Computed values

LaCuZnAs₂ (P3m1, trigonal) was studied in r2SCAN, where its electronic dielectric constant equals 17.1, its ionic dielectric constant equals 9.79, its refraction index equals 4.14, its birefringence equals 0.118, its reflectance R (hν < Eg) equals 0.373 and its αe equals 21.3 Å³ per formula unit.